Simulation summary

r2SCAN gives rhombohedral ordered Sc₀.₅Al₀.₅N (R3̄m) (at 8 GPa) a ΔV/V of -3.106 %.